With r2SCAN+rVV10, we obtain for Li<sub>2</sub>NO<sub>2</sub>V (C2/m) an E<sub>form</sub> of -2.04 eV atom⁻¹.